DFT results

CaCdCl4 (C2/m) was studied in PBE+D3(BJ), where its average distance d_avg from Ca to the 6 nearest atoms equals 2.734 Å.